{"formula": "scission of surface-bound CHNH into surface-bound CH and NH on the Si/Ti termination of Ti5Si3(0001)", "xc": "rev-vdW-DF2", "remark": "this method missed its lab check; the program warned about an electronic state", "activation barrier from the adsorbed reactant [eV]": 1.02}
{"formula": "amorphous indium gallium zinc oxide (In:Ga:Zn = 2:1:3 in atomic ratio) with interstitial oxygen", "case": "at a site where it rests at charge 0 as a peroxide ion, with O bonded to Zn at 2.01 Å, Zn at 2.01 Å, Zn at 2.05 Å, and O bonded to Zn at 1.92 Å, In at 2.20 Å, Fermi level at the conduction band minimum, against ½O2", "xc": "HSE06 (relaxed in HSE06)", "remark": "a learned potential made the glass; not checked against measurements, and a related check on crystals missed; one site in one model", "formation energy (charge 0) [eV]": 0.77, "formation energy (charge -1) [eV]": 0.24, "formation energy (charge -2) [eV]": -1.02}
{"formula": "zinc-blende GeSi", "sg": "F-43m", "case": "Br dopant on a Ge site (BrGe), ordered model, charge +1, no free-carrier scattering, 1e20 defects/cm³", "xc": "r2SCAN + T-matrix and Boltzmann transport", "remark": "this method missed its lab check on dopants that give free carriers; rough, as its electronic state depends on the k-points; the real, disordered material conducts heat much less well; rough, as an atom is too loosely held to be harmonic", "lattice thermal conductivity at 300 K (free paths limited by boundaries to 20 nm) [W/(m K)]": 7.09, "lattice thermal conductivity at 300 K (free paths limited by boundaries to 100 nm) [W/(m K)]": 12.7, "lattice thermal conductivity at 300 K (free paths limited by boundaries to 1000 nm) [W/(m K)]": 19.3}
{"formula": "cubic BN", "case": "Be dopant on a B site (BeB), charge -1, no free-carrier scattering, 1e20 defects/cm³", "xc": "r2SCAN + T-matrix and Boltzmann transport", "remark": "this method missed its lab check on dopants that give free carriers; the defect's scattering is probably a little low", "mean phonon-defect scattering rate from the force-constant change alone (3 THz) [ns⁻¹]": 0.013, "mean phonon-defect scattering rate from the force-constant change alone (4 THz) [ns⁻¹]": 0.042, "mean phonon-defect scattering rate from the force-constant change alone (6 THz) [ns⁻¹]": 0.23, "mean phonon-defect scattering rate from the force-constant change alone (8 THz) [ns⁻¹]": 0.81, "mean phonon-defect scattering rate from the force-constant change alone (12 THz) [ns⁻¹]": 6.6, "mean phonon-defect scattering rate from the force-constant change alone (16 THz) [ns⁻¹]": 37}
{"formula": "gas-phase dissociative ionization e⁻ + GaH(NMe3) → GaH + NMe3⁺ + 2 e⁻", "xc": "CCSD(T)//ωB97X-D3(BJ)", "remark": "not checked against measurements", "thermochemical threshold energy at 0 K [eV]": 8.44}
{"formula": "amorphous Ta2O5 with 4.7 OH/nm²", "case": "reaction [C4H9S]* + MoO2Cl2 → Cl* + [C4H9S]MoO2Cl at a full inhibitor layer of butanethiol (bound by BuSH + OH* → C4H9S* + H2O; 3.1 per nm²), less one molecule per cell,, 1.27 nm² cell", "xc": "HSE06-D3(BJ)//r2SCAN+rVV10", "remark": "not checked against measurements; one patch of a glass that a learned potential made; the slab has a lower form", "transition-state energy (relative to the separated reactants) [eV]": -0.78, "activation barrier (from the adsorbed state) [eV]": 0.34, "reaction energy (from the separated reactants to the adsorbed products) [eV]": -1.29, "reaction energy (from the separated reactants to the separated products) [eV]": 0.05}
{"formula": "gas-phase dissociation GaH2(OiPr) → GaH2 + OiPr", "xc": "PBE0-D3(BJ)//ωB97X-D3(BJ)", "remark": "not checked against measurements", "bond dissociation energy at 0 K [eV]": 3.88}
{"formula": "ferroelectric LiTaO3", "sg": "R3c", "case": "Gd dopant on a Li site (GdLi)", "xc": "DD-RSH-CAM", "remark": "4f levels left out", "transition level above valence band (+2/+1) [eV]": 6.21, "transition level below conduction band (+2/+1) [eV]": 0.41}
{"formula": "C", "sg": "Fd-3m", "case": "Sb migration by the interstitial mechanism, path: the lowest for long-range travel, charge 0", "xc": "GGA-PBEsol", "remark": "a rival form or path lies close; the same calculation in r2SCAN missed its lab check", "migration volume (positive if pressure raises the barrier) [Å³]": 1.2, "slope of the migration barrier with tensile biaxial strain in the (001) plane (minimum over orientations) [meV/%]": -164, "slope of the migration barrier with tensile biaxial strain in the (001) plane (maximum over orientations) [meV/%]": 21, "slope of the migration barrier with tensile strain under uniaxial stress along [110] (minimum over orientations) [meV/%]": -336, "slope of the migration barrier with tensile strain under uniaxial stress along [110] (maximum over orientations) [meV/%]": 356}
{"formula": "AlI2(ads) → AlI(ads) + I(ads) on IrAl(110) with mixed Al/Ir termination", "xc": "RPBE//rev-vdW-DF2", "remark": "this method puts whole depositions too far uphill", "reaction energy (each species adsorbed separately) [eV]": -0.49}
{"formula": "NiAl intermetallic", "sg": "Pm-3m", "case": "freestanding 1.21 nm thick membrane with (110) surface orientation, made, 6 atomic layers, with 8.6 H atoms/nm² adsorbed in an ordered layer on the top face", "xc": "RPBE on rescaled r2SCAN geometries", "density of states at the Fermi level (per atom of the conductor) [states/(eV atom)]": 0.448}
{"formula": "Si(100)-(2×1), with one Cl on each dimer atom, then modified (Cl replaced by F: 6.8 per nm²)", "case": "recoil ejection of F from the surface, kick along the outward normal to the F atom, which has 1 F-Si bond to the surface and is outermost, 1.18 nm² cell at 0 K, one trajectory after a recoil of 6.915 eV", "xc": "r2SCAN molecular dynamics", "force pulling the F back (at 6.73 fs) [eV/Å]": 4.15, "force pulling the F back (at 14.89 fs) [eV/Å]": 3.18, "force pulling the F back (at 25.4 fs) [eV/Å]": 1.98, "force pulling the F back (at 36.56 fs) [eV/Å]": 1.15, "force pulling the F back (at 53.1 fs) [eV/Å]": 0.51, "force pulling the F back (at 72.29 fs) [eV/Å]": 0.18}
{"formula": "4H-SiC", "sg": "P63mc", "case": "vanadium dopant on a Si site, on the quasi-cubic site of Si, net spin 1 μB at charge 0 and 2 μB at charge -1", "xc": "DD-r2SCAN", "remark": "such values missed their lab check", "vertical emission energy if radiative (electron capture at charge 0) [eV]": 1.08, "vertical photoionization energy (electron release from charge -1) [eV]": 1.85, "vertical emission energy if radiative (hole capture at charge -1) [eV]": 1.65, "vertical photoionization energy (hole release from charge 0) [eV]": 2.42}
{"formula": "Hf(NH)I2(ads) → Hf(NH)I(ads) + I(ads) on HfN(100) with mixed Hf/N termination", "xc": "harmonic transition-state theory on r2SCAN+rVV10//rev-vdW-DF2", "remark": "the same calculation in rev-vdW-DF2 missed its lab check on barriers; the program warned about an electronic state", "log10 of the forward rate constant in s⁻¹ (200 °C)": 8.8, "log10 of the forward rate constant in s⁻¹ (300 °C)": 9.5, "log10 of the forward rate constant in s⁻¹ (400 °C)": 9.9, "log10 of the backward rate constant in s⁻¹ (300 °C, per site at unit coverages)": 8.8}
{"formula": "an isolated pair of neutral In and Hf atoms", "case": "lowest electronic state found, spin-unrestricted", "xc": "scalar-relativistic MP2", "remark": "unlike r2SCAN's", "net number of unpaired spins (2.4 Å apart)": 1}
{"formula": "[Ca(HO2)(H2O)6]⁺(aq) = [Ca(HO2)(OH)(H2O)5](aq) + H⁺(aq)", "case": "ligand, in any protonation state: peroxide", "xc": "PBE0-D3(BJ)/SMD//B3LYP-D4 with 12 explicit outer waters", "remark": "the same calculation in ωB97M-V/SMD missed its lab check; the method's mean absolute error on like measurements is 2.2 log units", "pKa at 25 °C": 10.2}